According to rev-vdW-DF2, Al(CH3)I adsorbed on Mo(110) (remark: an adsorbate has partly split; a pose with a barely broken bond is lower; some starts fell apart, so it may be short-lived) has a d_min(Al–Mo), adsorbate Al to surface Mo of 2.64 Å, a d_min(I–Mo), adsorbate I to surface Mo of 2.80 Å, an Al–C bond distance in the adsorbate of 1.97 Å, a C–H bond distance in the adsorbate of 1.10 Å and an Al–I bond distance in the adsorbate of 3.22 Å.